DFT results

α-cristobalite SiO2(101) with 4.9 single silanols per nm², band of the O-H stretch of OH bonded to Hf (the 2nd highest in wavenumber of 3 such; one mode per cell) at the reacting site before the step Hf-O-H* + TiCl4 → Hf-O-TiCl3* + HCl (earlier: HfCl4 binds at O-H and loses Cl as HCl, then H2O replaces the grafted group's Cl with OH, releasing HCl (three times)), 1.6 nm² cell
functional: r²SCAN+rVV10
remark: such values missed their lab check in r2SCAN+rVV10
harmonic wavenumber: 3852 cm-1
anharmonic wavenumber (Morse estimate): 3667 cm-1
harmonic wavenumber with D in place of H: 2806 cm-1

clean Mo(110) surface, band of the bend of CH bonded to two C, Mo and Pt (mixed with the rock of CH3 bonded to C; bend of CH bonded to two C and three Mo; one mode per cell) at the reacting site after the step Pt(MeCp)Me3 → Pt(MeCp)Me2* + Me*, 1.1 nm² cell
functional: rev-vdW-DF2
remark: such values missed their lab check in r2SCAN+rVV10; other bonds also changed, which the equation doesn't show; the product may have lower forms
harmonic wavenumber: 1011 cm-1